intermetallic NbMo3Pd8 (No. 12) was studied in PET-OMat-S (machine-learned potential), where its bulk modulus equals 197 GPa.

intermetallic AuCuSn (No. 139) was studied in DFT (PBEsol), where its bulk modulus equals 109 GPa.

Within MACE-MPA-0 (machine-learned potential), intermetallic CaYZn4 (No. 71) is found to have a bulk modulus of 48 GPa.

BaIrRhC2 (barium iridium rhodium carbide) (No. 119) was studied in DFT (PBEsol), where its bulk modulus equals 135 GPa.

ScTiN (P-6m2) was studied in DFT (PBEsol), where its bulk modulus equals 133 GPa.

Within PET-OMat-S (machine-learned potential), intermetallic TaV4W (No. 216) is found to have a bulk modulus of 211 GPa.

fluorite-type PtAl2 (Fm-3m) was studied in DFT (PBEsol), where its bulk modulus equals 140 GPa.

Within DFT (PBEsol), Li2ZnBr2Cl2 (No. 35) is found to have a bulk modulus of 16 GPa.

Within LC-ωPBE, BaCaOTe (No. 186) is found to have a bulk modulus of 40 GPa.

intermetallic TiRuRh2 (No. 123) was studied in HSE06 hybrid DFT, where its bulk modulus equals 269 GPa.

Within HISS, TaNbP2O10 (No. 38) is found to have a bulk modulus of 142 GPa.

GeTa3C3Sn (No. 38) was studied in PET-OMat-S (machine-learned potential), where its bulk modulus equals 116 GPa.

CsRb2I3 (cesium rubidium iodide) (No. 164) was studied in PET-MAD-S 1.6 (machine-learned potential), where its bulk modulus equals 10 GPa.

NaIn2BiI6 (sodium indium bismuth iodide) (No. 146) was studied in DFT (PBEsol), where its bulk modulus equals 14 GPa.

Within DFT (PBEsol), SrBe2P2 (strontium beryllium phosphide) (No. 164) is found to have a bulk modulus of 80 GPa.

Within MACE-MPA-0 (machine-learned potential), LiGeP2 (No. 122) (remark: doubtful: the cell is unstable against strain in DFT) is found to have a bulk modulus of 48 GPa.

P8SeS3 (No. 8) was studied in PET-MAD-S 1.6+D3(BJ) (machine-learned potential), where its bulk modulus equals 30 GPa.

intermetallic TiOsCoGa (No. 216) was studied in vdW-DF3-opt2, where its bulk modulus equals 226 GPa.

intermetallic HfMoGa (No. 74) was studied in PET-MAD-S 1.6 (machine-learned potential), where its bulk modulus equals 144 GPa.

Within PET-OMAD-S (machine-learned potential), stannite Cu2HgGeTe4 (No. 121) is found to have a bulk modulus of 51 GPa.

Within PET-MAD-S 1.6 (machine-learned potential), GaAl2N2Sb (No. 8) is found to have a bulk modulus of 125 GPa.

Within PET-OMAD-S (machine-learned potential), WC-type molybdenum monocarbide is found to have a bulk modulus of 324 GPa.

Within PET-OMat-S (machine-learned potential), intermetallic Ba2Ag3In (No. 8) is found to have a bulk modulus of 29 GPa.

intermetallic BaAg2ZnSn (No. 44) was studied in PET-OMat-S (machine-learned potential), where its bulk modulus equals 45 GPa.

Mg2Al3GaO8 (magnesium aluminum gallium oxide) (No. 166) was studied in DFT (PBEsol), where its bulk modulus equals 186 GPa.

Within HSE06 hybrid DFT, intermetallic CaCu4Cd (No. 216) is found to have a bulk modulus of 76 GPa.

SrCaMgAsP (No. 36) was studied in DFT (PBEsol), where its bulk modulus equals 47 GPa.

Within PET-MAD-S 1.6+D3(BJ) (machine-learned potential), In4AlAsBi4 (No. 160) is found to have a bulk modulus of 42 GPa.

Within DFT (PBEsol), intermetallic TiWZn4 (No. 123) is found to have a bulk modulus of 140 GPa.

Within DFT (PBEsol), Lu3InS (lutetium indium sulfide) (No. 221) is found to have a bulk modulus of 79 GPa.

Ir2CoNiCu2Al6 (No. 107) was studied in DFT (PBEsol), where its bulk modulus equals 182 GPa.

intermetallic WMoIrAl (No. 47) was studied in PET-OMat-S (machine-learned potential), where its bulk modulus equals 245 GPa.